- Ti₂SiGe (space group P6̄m2): DFT (PBEsol) mean Fermi velocity 3.048 10⁵ m/s
- L12 Ni₃Mn: TPSS (remark: doubtful) mean Fermi velocity 2.622 10⁵ m/s
- TiNbN₂ (space group P4/mmm): RPBE (remark: doubtful) mean Fermi velocity 7.236 10⁵ m/s
- NiAl₂ (space group P3̄m1), [0001] axis strained uniaxially by -1.6%: DFT (r2SCAN) (remark: doubtful) mean Fermi velocity 6.221 10⁵ m/s